| Formula | Case | Functional | Remark | Mean energy of the lowest majority-spin Ti d level in the conduction band (above the valence band edge) [eV] | Bottom of the lowest majority-spin Ti d level in the conduction band (above the valence band edge) [eV] | Top of the lowest majority-spin Ti d level in the conduction band (above the valence band edge) [eV] | Filling of the lowest majority-spin Ti d level in the conduction band [%] | Share on Ti of the lowest majority-spin Ti d level in the conduction band [%] |
|---|---|---|---|---|---|---|---|---|
| Zn₂SnO₄ (P₄₁₂₂) with 6.25% of the Zn sites occupied by Ti (1.5×10²¹ cm⁻³) | ordered neutral dopants, site CN = 6 (O neighbors), undoped-host lattice (r2SCAN), site sym. 2, w/o SOC | TASK on r2SCAN geometries | not checked against measurements | 3.37 | 3.28 | 3.45 | 100 | 84 |